- YMgO in Cmce: r²SCAN calculated density 3.41 g/cm3, energy relative to competing phases 66 meV/atom, E_coh 5.02 eV per atom, total DOS at the Fermi energy 0.17 per eV per atom
- PaSn in Immm: r2SCAN+rVV10 volume per atom 30.2 Å³/atom
- B3 zinc monoxide: HSE calculated Eg^dir 2.40 eV [experimental value: band gap 3.27 eV (zinc blende)]
- BiTiSiO5 in P21/c: r2SCAN+U+rVV10 maximum on-site magnetic moment 0.68 μB, saturation magnetisation μ_0M_s 0.00 T, energy gain of the FM state over the most stable alternative spin configuration -1 meV per magnetic atom